## Ag2In4Ni2BiSb3 in C2
r2SCAN+rVV10 results
remark: doubtful: the cell and its end members may not have kept one structure
mixing energy relative to AgIn$_2$NiBi$_2$ and AgIn$_2$NiSb$_2$ in the F222 structure: -6.095 meV atom⁻¹

## BiNiIn$_2$AgSb in No. 5
LDA results
remark: doubtful: it includes the strain energy of another functional's geometry
mixing energy relative to AgIn$_2$NiBi$_2$ and AgIn$_2$NiSb$_2$ in the F222 structure: -1.044 meV atom⁻¹